DFT results

crystal	symmetry	system	method	remark	result
β-Ga2O3	C2/m	Ti on Ga's site next to interstitial O, charge 0, spin 1/2, on the Ga site with 6 O at a mean 2.00 Å, about C1 symmetry, nucleus: Ga with 6 O at 1.88 to 2.14 Å, 3.35 Å from the atom with the most spin	DFT-HSE06	this charge is never the stable one	⁶⁹Ga quadrupole coupling constant -20.1 MHz; EFG asymmetry parameter η 0.43; net unpaired spin inside the atomic Voronoi polyhedron -0.001 electrons; s-projected spin magnetization within the atom's PAW sphere -0.002 electrons; net p-electron spin within the atom's projector augmented-wave sphere -0.001 electrons; d contribution to the site's PAW-sphere spin magnetisation 0.001 electrons
wurtzite GaN	P63mc	Sc on Ga's site next to a vacancy of N, charge -1, spin 1, about Cs symmetry, nucleus: Ga with 3 N at 1.99 to 2.01 Å, 2.89 Å from the atom with the most spin, mean of 2 alike	PBEsol on HSE06 geometries	the ground state is unsure	⁶⁹Ga quadrupole coupling constant -9.82 MHz; net unpaired spin inside the atomic Voronoi polyhedron 0.251 electrons